First-principles data

compound	symmetry	case	theory	remark	result
wurtzite GaN	P6_3mc	manganese-on-gallium substitution neighboring a nitrogen vacancy, charge +2, spin 3/2, about Cs symmetry, nucleus: Ga with 4 N at 1.93 to 1.95 Å, 3.24 Å from the atom with the most spin, mean of 2 alike	DD-PBE0 on HSE06 geometries	may be spin-contaminated; the isotropic part lacks core polarization	⁶⁹Ga isotropic hyperfine coupling 24.4 MHz; dipolar hyperfine coupling T(⁶⁹Ga) (A∥ = A_iso + 2T) 1.82 MHz
non-crystalline In-Zn oxide of metal composition In:Zn = 1:2	-	O atom (neighbours Zn at 2.03 Å (which has 4 O), In at 2.09 Å (4 O), In at 2.11 Å (5 O); 2.53 Å from the defect) at an O vacancy holding one H (charge +1; as H on metal; the missing O was bonded to 2 In and 1 Zn; nearest metals Zn at 1.8 Å, In at 2.0 Å, In at 2.3 Å, In at 3.2 Å and Zn at 3.5 Å)	HSE06 ΔSCF on r2SCAN geometries	not checked against measurements; a learned potential made the glass; without the cell's charged background, about 0.2 eV higher per unit of positive charge	O 1s binding energy relative to the average for oxygen in the defect-free film 0.41 eV
AlI3 adsorbed on the mixed aluminum/rhodium-terminated (110) face of RhAl already covered with 4.9 iodine atoms per square nanometer	-	surface cell area 1.01 nm²	r2SCAN+rVV10//rev-vdW-DF2	the same calculation in rev-vdW-DF2 missed its lab check on clean surfaces; an adsorbed state may be short-lived	adsorption energy (negative values indicate binding) -0.62 eV
reaction Cu(P(CH3)3)(Cp)* + H* → Cu(P(CH3)3)* + CpH* on Al/Cu-terminated η2-CuAl(001) (axes b < c < a)	-	-	RPBE//rev-vdW-DF2	the saddle is only one stage's, and another may be higher; DFT didn't follow the whole path	activation energy Ea (reference: reactants adsorbed separately) 0.60 eV
the gas-phase dissociative electron attachment e⁻ + Al(OH)(Me-amd)2 → Al(OH)(Me-amd) + Me-amd⁻	-	Me-amd: N,N'-dimethylacetamidinato	ωB97M-V//ωB97X-D3(BJ)	not checked against measurements	0 K thermochemical threshold energy 3.18 eV
Si	Fd-3m	90° Shockley partial dislocation with an Al interstitial, Burgers vector 1/6⟨112⟩, line along ⟨110⟩, glide plane (111), core structure: glide set, with the single-period reconstruction, one defect per 15.4 Å of line	r2SCAN meta-GGA	-	Al nearest-neighbour distance at the dislocation core (q = +1) 2.61 angstrom; Löwdin charge on Al at the dislocation core in charge state +1 0.24 e; lowest-energy site to core center distance (q = +1) 3.0 angstrom; excess Voronoi cell volume in the defect-free core at its preferred segregation site (charge state +1) 0.9 %
one H sitting in an O vacancy of amorphous In-Ga oxide having In:Ga = 2:1	-	average over sites	HSE06 (relaxed in HSE06) + transition-state theory with r2SCAN prefactors	a learned potential made the glass; not checked against measurements; in r2SCAN it would probably ionise first at some sites	log10 k_hop(100 °C) in s⁻¹, minimum-Ea transfer of H from a metal cation to a lattice oxygen giving OH, charge state +1 -2.0; log10 k_hop(250 °C) in s⁻¹, minimum-Ea transfer of H from a metal cation to a lattice oxygen giving OH, charge state +1 2.3
interstitial H in amorphous In-Sc-O with an In/Sc atomic ratio of 5/1	-	site-averaged, EF at the CBM, relative to ½H2	r2SCAN meta-GGA	a learned potential made the glass; not checked against measurements; some of its traps are shallow in r2SCAN, and may ionise in a larger cell	defect formation energy E^f[X^q] for q = -1 0.88 eV
w-AlN	-	interstitial oxygen atom, M_tot = 1 μ_B at q = +1, M_tot = 0 μ_B at q = 0	HISS	the same atoms are lower as another defect; such barriers missed their lab check, and real ones can be far lower	classical activation energy for hole capture at charge 0, from the CC diagram 0.00 eV; Marcus hole-capture barrier, q = 0 0.00 eV
rhombohedral Bi2Te3	-	cobalt-on-bismuth substitution	r2SCAN+rVV10 with HSE06 band edges	a further charge may be stable; this method missed its lab check	q_max (stable charge states) 0.00 e
layer of atomic N on the Si-terminated MnP-type RhSi(011) surface	-	b < a < c convention, N loading 10.1 atoms/nm²	r2SCAN+rVV10 on rescaled rev-vdW-DF2 geometries	the same calculation in rev-vdW-DF2 missed its lab check on pure metals; metastable, as a structure with a displaced host atom lies over 1 eV lower	⟨E_ads⟩ per N, reference NH3(g) − 3/2 H2(g), negative if exothermic 1.43 eV
substitutional zirconium on an titanium site in a-Ti35Al15N50	-	average over sites	PBEsol on r2SCAN geometries	not checked against measurements; a learned potential made the glass; some hops don't start from their lowest state; only 2 sites gave a value; sites were chosen for an easy hop of the host's atom	attractive interaction energy with a neighbouring Ti vacancy (negative if repulsive) 0.24 eV; excess activation energy of vacancy-mediated hopping over Ti's own (hop barrier difference less vacancy binding) -0.46 eV